DFT results

With HSE06@PBE, we obtain for a polar orthorhombic ZrO2(100) slab (slab thickness = 7.9 Å) (remark: doubtful: the cells may differ in a second way, such as a distortion that only some of them made, so their differences needn't come from the stated change) a theoretical electronic band gap of 5.50 eV. In the lab, bulk ZrO2 (phase not stated) shows a band gap of 5.8 eV (indirect).
Calculations on triclinic Sb4SeSTe4 in P1, no. 1 with DFT-r2SCAN yield a unit-cell parameter a of 4.202 Å, a b of 7.341 Å and a cell parameter along the c axis of 10.92 Å.
With DFT-r2SCAN, we obtain for the (11-20) surface of CdZrCSe in P3m1 (4.0 Å film) an electron affinity of 2.78 eV.
Calculations on monoclinic Al4P3As in Cm, no. 8 with PBE+D3(BJ) (remark: doubtful) yield an electron band mass of 0.32 m0.
With DFT (LDA), we obtain for a neutral Ga vacancy in GaAl2BN4 in Pm (32-atom cell) a total spin moment per cell of 2.901 μ_B and a largest local magnetic moment (spin contribution) of 0.256 μ_B.
With DFT-PBE, we obtain for a tetragonal Nb2TaC3(001) slab in I4/mmm, no. 139 (slab thickness = 6.7 Å) an E_vac − EF of 3.38 eV.
Calculations on a sheet of delta-GaSe in P63mc, no. 186 (1 layer thick) with r²SCAN+D3(BJ) yield a cleavage energy of 0.26 J/m^2.
With DFT-PBEsol, we obtain for N_O (next to 1 Mg and 3 Zn) in orthorhombic ZnMgO2 in Pmn21, no. 31 (12.5% N doping, +1% biaxial strain in the (001) plane ({100} in the parent tetragonal cell)) a unit-cell parameter a of 3.301 Å, a b of 5.527 Å, a cell parameter along the c axis of 5.474 Å, an average of the 4 shortest interatomic distances from the doping site of 1.983 Å and a ΔV/V (per-atom volumes) of 0.384 %.
Calculations on tetragonal Hf3C2N in I4/mmm, no. 139 with MACE-MPA-0 (machine-learned potential) yield an isotropic shear modulus μ (Hill approximation) of 203.9 GPa, a Hill Young's modulus EH of 497.4 GPa, an elastic stiffness coefficient c11 of 565.5 GPa, an elastic stiffness coefficient c12 of 174.9 GPa, an elastic stiffness coefficient c13 of 148.8 GPa and an elastic stiffness coefficient c33 of 588.5 GPa.
Calculations on a tetragonal Zr4CP4(100) slab in I4/mmm, no. 139 (slab thickness = 6.9 Å) with DFT-PBEsol yield an average nearest-neighbor distance of 2.396 Å, a slab thickness between the outermost nuclei of 5.045 Å and a separation of the closest pair of atoms of 2.088 Å.
With DFT-PBEsol, we obtain for an orthorhombic Ag3PS4(100) slab in Pmn21, no. 31 (slab thickness = 3.8 Å) an ionisation energy of 5.30 eV.
With DFT-PBEsol, we obtain for Al3Co in Pm-3m a formation energy per atom of -0.20 eV per atom. When Al3Co (phase not stated) is measured, the formation enthalpy is -36.4 kcal/mol (298 K).
With DFT (LDA), we obtain for a rhombohedral KBrF6(11-20) slab in R-3, no. 148 (slab thickness = 11.3 Å) a theoretical smallest direct gap of 3.679 eV.
Calculations on an orthorhombic AlGaInSb3(100) slab in Imm2, no. 44 (slab thickness = 8.9 Å) with HSE06@PBE yield a theoretical electronic band gap of 1.17 eV.
With DFT-PBEsol, we obtain for neutral V_Y in rhombohedral Al2YLaO6 in R32, no. 155 (periodic cell with 40 atoms) an average nearest-neighbor outward relaxation at the defect site of 0.239 Å and a displacement d_max of the most displaced host atom of 0.239 Å.
With rev-vdW-DF2, we obtain for a neutral Cu vacancy in Cu2O in Pn-3m (24-atom cell, Cu-rich) (remark: doubtful: it includes the strain energy of another functional's geometry) a formation enthalpy of 0.73 eV.